Simulation summary

At the DFT (r2SCAN) level, an IrPTe(010) slab in Pca2₁ (6.1 Å film) shows a surface energy σ of 0.76 J m⁻². According to DFT-PBEsol, an InSbSe₂(11-20) slab in R-3m (10.4 Å film) has a surface energy σ of 0.43 J m⁻².